Calculated properties

Formula & Space group & Case & Method & Remark & Result \\
\hline
α-cristobalite SiO2(101) with 4.9 single silanols per nm² & - & reaction O-H* + Mo(NtBu)2(NMe2)2 → O-Mo(NtBu)2(NMe2)* + HNMe2 (first ligand exchange), 1.63 nm² cell & r²SCAN+rVV10 & this method missed its lab check on barriers; no saddle was found; the barrier from the intact adsorbed state is unknown & activation energy from the start of the reaction path 0.00 eV; energetic span δE, max(E$_{j}$ − E$_{i}$) with state j after state i, desorption included 0.57 eV \\
a free-standing (-111) film of 8 cation layers cut from monoclinic (P21/c) HfO2 & - & in-plane lattice relaxed, with areas as cut, bare & one-shot HSE06 on r²SCAN+rVV10 orbitals and geometries & not checked against measurements; the k-mesh can miss a band edge & electron affinity E$_{vac}$ − E$_{C}$ (bulk E$_{C}$, avg. of both faces) 2.27 eV \\
diamond cubic Si & #227 & substitutional S dopant neighboring O in an interstitial position (S$_\text{Si}$–O$_\text{i}$), charge 0, Cs symmetry, local vibrational mode: the 2nd highest of 2, mostly of atoms other than the defect's O and S & RPBE at r²SCAN's lattice & - & harmonic mode frequency ω (64-site supercell, Brillouin zone sampled at one point) 518 cm^-1 \\
low-density amorphous InGaZnO$_{4}$ (4.75 g/cm³) & - & O atom (neighbours Zn at 1.99 Å (which has 4 O), Zn at 2.12 Å (4 O), In at 2.13 Å (3 O), In at 2.19 Å (5 O); 2.62 Å from the defect) at an O vacancy (charge +1; the missing O was bonded to 3 In and 1 Ga; nearest metals In at 2.3 Å, Ga at 2.3 Å, In at 2.4 Å, In at 2.5 Å and In at 3.6 Å) & DFT-r2SCAN & a learned potential made the glass; this form is never the stable one in HSE06 & spin-up minus spin-down s-electron count in the atomic PAW sphere 0.004 electrons; p-orbital spin population in the atom's PAW sphere 0.050 electrons \\
gaseous Ir(MeCp)(cod) & - & name: (1,5-cyclooctadiene)(methylcyclopentadienyl)iridium & ωB97M-V//ωB97X-D3(BJ) & not checked against measurements & vertical IP 7.10 eV; adiabatic ionization energy (AIE) 6.58 eV \\
In atom occupying an Ta site in amorphous Ru$_{50}$Ta$_{50}$ & - & average over sites & PBEsol on r²SCAN geometries & the same calculation in r2SCAN missed its lab check; a learned potential made the glass; only 2 sites gave a value; sites were chosen for an easy hop of the host's atom & excess activation energy of vacancy-mediated hopping over Ta's own (hop barrier difference less vacancy binding) -0.69 eV \\
GaN & F-43m & twin lamella three spacings thick on (111), both faces together, repeated every 55 Å & HSE06 on r²SCAN geometries & not checked against measurements; a shift away from the gap comes only from the repetition & theoretical bandgap narrowing 0.022 eV; ΔE$_{VBM}$ (E$_{VBM}$ minus that of the perfect crystal) 0.032 eV; E$_{CBM}$ − E$_{CBM}$(perfect crystal) 0.010 eV \\
NH$_{2}$/NH-terminated β-Si$_{3}$N$_{4}$(0001) (6.0 and 6.0 nm⁻², respectively) & - & recoil ejection of Si(NH2) from the surface, 22.62 eV of recoil energy imparted along the outward normal to the entire Si(NH$_{2}$) moiety, attached via 3 Si–N bonds with its Si lying 2.27 Å beneath the topmost atom, 1.50 nm² simulation cell, 0 K, single run & r²SCAN molecular dynamics & - & restoring force on Si(NH$_{2}$) at 56.99 fs 1.64 eV/Å; restoring force on Si(NH$_{2}$) at 70.96 fs 0.46 eV/Å; restoring force on Si(NH$_{2}$) at 85.3 fs 0.08 eV/Å; restoring force on Si(NH$_{2}$) at 98.78 fs 0.02 eV/Å \\